- SrMgSi (space group #62), (100)-oriented surface, thickness t = 7.7 Å: HSE12s electron affinity (EA) 3.19 eV